gaseous ZrF(NMe2), name: (dimethylamido)fluorozirconium / ωB97M-V without VV10//ωB97X-D3(BJ) (remark: not checked against measurements; a ground state's spin is unsure) / isotropic static electronic polarizability 17.1 Å^3
N2O adsorbed on amorphous Si3N4 with 4.3 NH2 and 4.3 NH per nm², coverage 0.86 per nm², intact / ωB97M-V//r2SCAN+rVV10 (remark: not checked against measurements; one small patch, and a learned potential made the glass; the surface is metastable, as it has a lower form) / energy of adsorption, negative when adsorption is favorable -0.42 eV
Co35Al65 in the amorphous state, melt-quenched, frozen ions / PBEsol + Kubo-Greenwood (remark: the same calculation in r2SCAN missed its lab check on glasses; a learned potential made the glass) / ρ_res 199 μΩ cm
Cp–SiI bond scission in adsorbed cyclo[CH(SiI)CHCHCHCH] on Ni-terminated δ-Ni2Si(100) (both fragments adsorbed, axes b < a < c) / r2SCAN+rVV10//rev-vdW-DF2 (remark: the same calculation in rev-vdW-DF2 missed its lab check) / reaction barrier measured from the adsorbed reactant 0.63 eV
gas-phase reaction SiH3N(C(CH3)(NCH(CH3)2))(CH(CH3)2) → SiHN(C(CH3)(NCH(CH3)2))(CH(CH3)2) + H2 / PBE0-D3(BJ) (remark: the same calculation in ωB97M-V missed its lab check on main-group barriers) / ΔH‡(298 K), single step 213.3 kJ/mol / transition-state entropy relative to reactants at 298 K and 1 bar, one step -2 J/(mol K)
clean Cu(111) surface, C atom (bonded to H and 2 O) of intact adsorbed HCOOH, at a coverage of 1.14/nm² / PBEsol ΔSCF on r2SCAN+rVV10 geometries / binding energy Eb of the carbon 1s level with respect to the Fermi energy after calibration to one experimental line 287.53 eV
gas-phase reaction Zr(iPr)(OMe)3 → Zr(OMe)3 + iPr / ωB97M-V//PBE0-D3(BJ) (remark: not checked against measurements) / bond dissociation energy at 298 K (as an enthalpy) 258.6 kJ/mol / Gibbs free energy change of the reaction at 298 K and 1 bar 201 kJ/mol / Gibbs free energy change of the reaction at 500 K and 1 bar 160 kJ/mol / Gibbs free energy change of the reaction at 700 K and 1 bar 120 kJ/mol
Rh atom occupying an Ru site in amorphous Ru46W28N26, site-averaged / r²SCAN (remark: not checked against measurements; a learned potential made the glass; some hops end in hardly any well; only 2 sites gave a value; sites were chosen for an easy hop of the host's atom) / barrier to jump into a neighbouring Ru vacancy 0.62 eV / vacancy-hop activation energy relative to Ru self-diffusion (migration barrier difference minus binding energy) -0.38 eV
reaction Rh(acac)(CO)2* → Rh(CO)2* + acac* on Rh(111) precovered with 10.2 O per nm², 1.57 nm² cell, acac: acetylacetonate / harmonic transition-state theory on optB88-vdW//rev-vdW-DF2 (remark: the same calculation in rev-vdW-DF2 missed its lab check on clean surfaces' barriers; a lower path may have been missed; may be too fast, as any rise to the separated fragments isn't counted) / base-10 logarithm of the forward reaction rate constant in s⁻¹ at 200 °C 4.5 / base-10 logarithm of the forward reaction rate constant in s⁻¹ at 300 °C 6.0 / base-10 logarithm of the forward reaction rate constant in s⁻¹ at 400 °C 7.1
detachment of CH3 from surface-bound Al(CH3), with both CH3 and Al staying adsorbed, on Al/Ir-terminated IrAl(110) / r2SCAN+rVV10//rev-vdW-DF2 (remark: this method puts whole depositions too far uphill) / reaction energy with each species adsorbed separately 0.93 eV
I in place of one Ti atom 1.1 Å below the Si/Ti-terminated Ti5Si3(0001) surface / rev-vdW-DF2 (remark: metastable, as a structure with a displaced host atom lies over 1 eV lower) / I height above the topmost atoms of the clean surface -0.69 Å / off-center displacement of I 0.44 Å / I–Si nearest-neighbour distance 2.76 Å / I–Ti nearest-neighbour distance 2.84 Å / Bader charge on I -0.51 e / largest atomic displacement in the host lattice 0.39 Å
Si3H8 adsorbed on Si-terminated TiSi(210) (axes b < c < a) / detailed balance with unit sticking on rev-vdW-DF2 (remark: this method missed its lab check on binding energies; an adsorbate has partly split) / log10 of the thermal desorption rate constant k_des in s⁻¹ at 200 °C -5.5 / log10 of the thermal desorption rate constant k_des in s⁻¹ at 300 °C -1.2 / log10 of the thermal desorption rate constant k_des in s⁻¹ at 400 °C 1.9
the gas-phase reaction Hf(MeCp)2(CH3)2 + B(OH)(OSiH3)2 → Hf(OB(OSiH3)2)(MeCp)2(CH3) + CH4, second reactant: a molecular model of boron's hydroxyl; surface modeled: silica / ωB97X-D3(BJ) / length of the new hafnium–oxygen bond in the first reaction product 1.99 Å / MBO of the newly formed Hf–O bond in product 1 0.86 / q_Hf (Hirshfeld, product 1) 0.58 e / H-C distance (new bond, second product) 1.10 Å / Mayer bond order of the new H-C bond in the second product 1.00
H-terminated Si(100)-(2×1) (one H per dimer atom), band of the antisymmetric deformation of CH3 bonded to N (mixed with the antisymmetric deformation of CH3 bonded to C; the lower in wavenumber of 2 such; one mode per cell) at the reacting site after the step Si-H* + Hf(NEtMe)4 → Si-NEtMe* + HfH(NEtMe)3, cell area 1.2 nm² / GGA-PBEsol (remark: the product may have lower forms) / harmonic frequency 1395 cm^-1
reactant complex of the gas-phase ligand exchange Al(CH3CH(CH3)O)(CH3)2 + AlCl3 → Al(CH3CH(CH3)O)(CH3)Cl + Al(CH3)Cl2, 2S+1 = 1 / PBE0-D3(BJ)//ωB97X-D3(BJ) (remark: not checked against measurements) / ΔH_298 with respect to the isolated reactants -227.9 kJ/mol
electron-attachment-induced cleavage of vapor-phase LaI2 into neutral LaI and the atomic iodine anion / PBE0-D3(BJ)//ωB97X-D3(BJ) (remark: not checked against measurements; a ground state's spin is unsure) / thermodynamic threshold (T = 0 K) 0.85 eV